DFT results

[HSE06] K6MgO4 in P63mc, (11-20) surface, ending in K over KO, from the bulk band edges (remark: The ionisation energy lies outside the usual range, so it may be wrong): ionization energy = 2.2 eV
[r²SCAN] (001)-oriented O10 P2 Sn5 surface in No. 2, O termination above O and P, from the bulk band edges: ionization energy = 5.8 eV
[HSE06] (011̄2)-oriented Ag1 F6 Ru1 surface in No. 148, F termination above 2 F, from the bulk band edges: ionization energy = 8.7 eV
[HSE06] (010)-oriented Ba4 In1 Ir1 O8 surface in No. 65, O termination above Ba₂O, from the bulk band edges: ionization energy = 3.5 eV